{"formula": "amorphous InGaZnO4 of low density (5.53 g/cm³)", "case": "H atom (of a hydroxyl; nearest O at 0.973 and 1.96 Å; its O has Zn at 2.05 Å (which has 3 O), In at 2.14 Å (5 O)) at interstitial H (charge -1; as a hydroxyl; nearest metals Zn at 2.6 Å, In at 2.8 Å, Ga at 2.9 Å, Ga at 2.9 Å and In at 3.1 Å)", "xc": "LAK on r²SCAN geometries", "remark": "such values missed their lab check, which had only other elements; a learned potential made the glass; it may ionize in a larger cell; metals trap two of the electrons, and in HSE06 such forms are almost never as stable as charge +1", "C_Q (e²qQ/h) of ²H [MHz]": 0.269, "EFG asymmetry parameter η": 0.03}